Calculated properties

amorphous phase of In-Ga-Zn-O with 1:2:1 cation stoichiometry, Ga atom (bonded to 4 O; 3.39 Å from the defect) at interstitial H (charge -1; as H on metal; nearest metals Ga at 1.7 Å, Zn at 1.7 Å, Ga at 2.5 Å, Zn at 2.7 Å and Ga at 3.0 Å) by r2SCAN meta-GGA (remark: such values missed their lab check; a learned potential made the glass; usually not the lowest form at this charge; includes a lasting rearrangement of the glass) -> quadrupole coupling C_Q of ⁷¹Ga -12.0 MHz, field-gradient asymmetry η 0.44
amorphous In-Ga-Zn oxide (In:Ga:Zn = 3:1:1), Ga atom (bonded to 4 O; 3.78 Å from the defect) at interstitial H (charge -1; as H on metal; nearest metals In at 1.8 Å, Zn at 1.9 Å, Ga at 2.7 Å, In at 2.9 Å and In at 3.3 Å) by r2SCAN meta-GGA (remark: such values missed their lab check; a learned potential made the glass; usually not the lowest form at this charge) -> quadrupole coupling C_Q of ⁷¹Ga -13.1 MHz, field-gradient asymmetry η 0.85